Simulation summary

AlN (P63mc) with Se on 2.78% of the N sites (1.3×10²¹ cm⁻³), periodic array of neutral dopants, at the undoped r2SCAN lattice, site symmetry m, no spin-orbit coupling
functional: HSE06 on r2SCAN geometries
remark: not checked against measurements
energy shift on doping of the lowest component of the split valence band maximum in the majority-spin channel: -0.547 eV
spectral weight (SW) of the lowest-energy majority-spin level arising from VBM splitting: 11 %
doping-induced energy shift of the second-lowest VBM sublevel, majority spin: 0.045 eV
majority-spin spectral weight carried by the second-lowest level arising from the splitting of the valence band maximum (VBM): 85 %

Zn-doped SiGe (F-43m, 6.25% of Si sites substituted, 1.5×10²¹ cm⁻³), ordered alloy, periodic array of neutral dopants, at the undoped r2SCAN lattice, no spin-orbit coupling
functional: TASK on r2SCAN geometries
remark: not checked against measurements
ΔE on doping of the lowest split VBM level: -0.909 eV
weight of the lowest split VBM level in the spectral function: 14 %
doping-induced shift of the second-lowest sublevel of the split valence band edge: 0.427 eV
spectral weight w of the second-lowest-lying state split from the VB edge: 83 %

Mg-doped Ge (Fd-3m, 6.8×10²⁰ cm⁻³, 1.56 at.% substitutional Mg), periodic array of neutral dopants, at the undoped r2SCAN lattice, no spin-orbit coupling, conduction band edge taken at L
functional: r2SCAN meta-GGA
remark: not checked against measurements
ΔE on doping of the lowest split VBM level: -0.686 eV
weight of the lowest split VBM level in the spectral function: 13 %
doping-induced shift of the second-lowest sublevel of the split valence band edge: 0.204 eV
spectral weight w of the second-lowest-lying state split from the VB edge: 84 %

P-4m2 phase of Si<sub>3</sub>Ge with nitrogen substituted for 0.521% of its silicon atoms (1.9×10²⁰ dopants per cm³), ordered alloy, periodic array of neutral dopants, site beside 4 Si, at the undoped r2SCAN lattice, site symmetry m, no spin-orbit coupling
functional: LAK on r2SCAN geometries
remark: not checked against measurements
energy shift on doping of the lowest component of the split valence band maximum in the majority-spin channel: -0.020 eV
spectral weight (SW) of the lowest-energy majority-spin level arising from VBM splitting: 57 %
doping-induced energy shift of the second-lowest VBM sublevel, majority spin: 0.051 eV
majority-spin spectral weight carried by the second-lowest level arising from the splitting of the valence band maximum (VBM): 35 %

ZnTe (F-43m) with Cu on 3.12% of the Zn sites (5.6×10²⁰ cm⁻³), periodic array of neutral dopants, at the undoped r2SCAN+rVV10 lattice, no spin-orbit coupling
functional: LAK on r2SCAN geometries
remark: not checked against measurements
ΔE on doping of the lowest split VBM level: -0.483 eV
weight of the lowest split VBM level in the spectral function: 12 %
doping-induced shift of the second-lowest sublevel of the split valence band edge: 0.151 eV
spectral weight w of the second-lowest-lying state split from the VB edge: 86 %

heavily indium-doped 4H-SiC (P6_3mc) with 0.781% silicon-site substitution (3.8×10²⁰ cm⁻³), periodic array of neutral dopants, site beside 4 C (hexagonal), at the undoped r2SCAN lattice, site symmetry 3m, no spin-orbit coupling
functional: TASK on r2SCAN geometries
remark: not checked against measurements; another form is close in energy, and other methods may prefer it; its carriers are neither clearly free nor bound; the valence band edge is ill-defined
shift of the lowest minority-spin VBM-derived level upon doping: -0.085 eV
minority-spin spectral weight of the lowest level of the split valence band edge: 54 %
change in energy with doping of the next-to-lowest level split from the top of the valence band, for minority spin: 0.172 eV
spectral weight of the next-to-lowest minority-spin level formed by the splitting of the top of the valence band: 41 %

orthorhombic MgZnO<sub>2</sub> (Pmc2₁) doped with Al at 3.12% of the Zn sites, i.e. 6.6×10²⁰ Al per cm³, ordered alloy, periodic array of neutral dopants, at the undoped r2SCAN lattice, no spin-orbit coupling
functional: r2SCAN meta-GGA
remark: not checked against measurements
ΔE on doping of the lowest split VBM level: -0.068 eV
weight of the lowest split VBM level in the spectral function: 29 %
doping-induced shift of the second-lowest sublevel of the split valence band edge: 0.036 eV
spectral weight w of the second-lowest-lying state split from the VB edge: 60 %

H-doped anatase TiO<sub>2</sub> (I41/amd) with 3.12% of the O sites substituted (1.8×10²¹ cm⁻³), periodic array of neutral dopants, at the undoped r2SCAN lattice, no spin-orbit coupling
functional: LAK on r2SCAN geometries
remark: not checked against measurements
ΔE on doping of the lowest split VBM level: -0.138 eV
weight of the lowest split VBM level in the spectral function: 8 %
doping-induced shift of the second-lowest sublevel of the split valence band edge: -0.081 eV
spectral weight w of the second-lowest-lying state split from the VB edge: 76 %